{"formula": "Al2SnTe (aluminum tin telluride)", "sg": "I-42d, #122", "xc": "AMSET without the carriers' screening of phonons (r2SCAN's bands fitted to HSE06's, with spin-orbit coupling)", "AMSET-calculated hole mobility μh at 900 K [cm² V⁻¹ s⁻¹]": 38, "(S²σ)_max for hole doping (AMSET, T = 900 K) [μW/(cm K²)]": 37.8, "thermoelectric power from AMSET for 10¹⁹ holes/cm³ at 900 K [μV K⁻¹]": 463, "peak p-type ZT at 900 K with an assumed lattice thermal conductivity": 1.63, "AMSET hole mobility along the second-best axis at 900 K [cm² V⁻¹ s⁻¹]": 37, "intrinsic hole–polar-phonon scattering rate at 900 K [per ps]": 58.1}